Simulation summary

## RbYTe2 (No. 166)
r²SCAN results
mean atomic volume: 37.6 Å3/atom

## SrMgBr2 (No. 166)
HSE06 results
elastic stiffness coefficient c44: -0.08 GPa

## NbV3Pd8 (No. 12)
PET-OMat-S (machine-learned potential) results
formation enthalpy: -0.31 eV atom⁻¹

## RbGaGe (No. 194)
PBEsol results
remark: without LO-TO splitting
highest Γ-point phonon frequency: 265 cm⁻¹

## CaAuSi (No. 187), lattice parameters set to SrAuSi values
r²SCAN results
room-temperature resistivity: 20.2 μΩ·cm

## MgCd2ZnSe4 (No. 6), under 2 GPa
PBEsol results
minimum optical phonon frequency ω_min at the Γ point (imaginary modes negative): 26.61 cm⁻¹

## Ti2SnS2Se4 (No. 156)
r2SCAN+D3(BJ) results
formation enthalpy: -1.06 eV atom⁻¹

## K2ZrWO6 (No. 225)
WC results
remark: doubtful
average electron effective mass: 0.45 m₀

## ScPtRhZn (No. 119)
r²SCAN results
minimum optical phonon frequency ω_min at the Γ point (imaginary modes negative): 138.8 cm⁻¹

## Ti2Ni (I4/mmm)
r²SCAN results
minimum optical phonon frequency ω_min at the Γ point (imaginary modes negative): 176.7 cm⁻¹

## Mg2BeHgZn2TeS5 (P1)
PBEsol results
average electron effective mass: 0.19 m₀

## Ir2CuZn (No. 99), +0.75% uniaxial strain parallel to [100]
optB88-vdW results
mean density of states in a window of roughly ±0.2 eV centred on EF: 0.766 states/eV per atom
⟨vF⟩: 3.406 10⁵ m/s
strain energy: 0.706 meV atom⁻¹
uniaxial normal stress (compression negative): 1.793 GPa

## Ba2As (No. 225)
PBEsol results
remark: without LO-TO splitting
highest Γ-point phonon frequency: 127 cm⁻¹

## Sc4Te5Se (No. 5)
r²SCAN results
formation enthalpy: -1.49 eV atom⁻¹

## KAg2 (No. 74)
HISS results
mean density of states in a window of roughly ±0.2 eV centred on EF: 0.312 states/eV per atom

## HgHf2Ti (No. 123)
HSE06 results
formation enthalpy: -0.08 eV atom⁻¹

## Ge7S2Se2Te3 (No. 166)
PBEsol results
mean atomic volume: 22.5 Å3/atom

## CsLiMnTe2 (No. 119), +1.6% biaxial strain parallel to (001)
LAK results
remark: not the ground state
maximum atom-resolved spin moment: 4.422 Bohr magnetons

## HfIr2Zn (No. 225)
HSE06 results
mean density of states in a window of roughly ±0.2 eV centred on EF: 0.061 states/eV per atom

## Mg2Sc6C (No. 225)
r2SCAN+rVV10 results
mean atomic volume: 21.8 Å3/atom

## scheelite-type ScVO4 (I41/a)
r2SCAN+D3(BJ) results
static dielectric constant κ: 21.2

## CrB-type VB, -1.2% biaxial strain parallel to (100)
optB88-vdW results
minimum optical phonon frequency ω_min at the Γ point (imaginary modes negative): 270.6 cm⁻¹

## OsSi4P4 (No. 1), +3% strain along the [010] axis, no transverse cell relaxation
PBEsol results
theoretical Eg: 1.32 eV

## LaFBr2 (P63/mmc), +1.5% uniaxial strain along [11-20]
PBEsol+D3(BJ) results
remark: doubtful: it relaxed to a cell whose proportions differ from the given one's by over 8%
minimum optical phonon frequency ω_min at the Γ point (imaginary modes negative): 27.80 cm⁻¹

## FeIr3 (No. 123), +3.6% biaxial strain parallel to (110)
TM results
mean atomic volume: 14.2 Å3/atom

## LiHg2AlSe4 (No. 82), +2% biaxial strain parallel to (110)
r²SCAN results
c-axis lattice parameter: 12.15 Å
D_calc: 5.855 g/cm³
mean NN distance: 2.499 Å
shortest Se–neighbor distance in the first coordination shell: 2.406 Å
d_max from Se to its first coordination shell: 2.717 Å
perpendicular strain ε⊥ along the (110) normal: -1.469 %

## Sr4ZnAu (No. 123)
PET-OMat-S (machine-learned potential) results
formation enthalpy: -0.27 eV atom⁻¹

## Zr4PdAg (No. 97)
EAM (force field) results
minimum optical phonon frequency ω_min at the Γ point (imaginary modes negative): 55.65 cm⁻¹

## MoPd6Al (P4/mmm)
PET-OMat-S (machine-learned potential) results
incompressibility: 169 GPa

## MoPt4 (No. 87), -1% biaxial strain parallel to (001)
r²SCAN results
theoretical Eg: 0.00 eV

## BaCu3O4 (No. 65), +3% biaxial strain parallel to (010)
PET-OMat-S (machine-learned potential) results
strain energy: 11.61 meV atom⁻¹
average in-plane normal stress (+ tensile, − compressive): 3.872 GPa

## orthorhombic Sb2Se3 (No. 62), -3% biaxial strain parallel to (010)
r2SCAN+D3(BJ) results
minimum optical phonon frequency ω_min at the Γ point (imaginary modes negative): 19.86 cm⁻¹